Simulation summary

BaCaScNbO6 in F-43m / r²SCAN / volume 13.4 Å³ per atom
Ruddlesden-Popper Ba2ZrO4 in I4/mmm, #139, -1% uniaxial strain along [100] / DD-RSH-CAM / calculated band gap 5.86 eV